Calculated properties

* YBaCuFeO5 (P4mm), +2% uniaxial strain along [001]: r²SCAN (remark: not the ground state) atomic volume 13.0 Å3/atom
* Al<sub>8</sub>PdTi<sub>2</sub> (P4/mmm, #123): SevenNet-0 (machine-learned potential) lowest zone-center optical phonon frequency (negative if imaginary) 69.69 cm⁻¹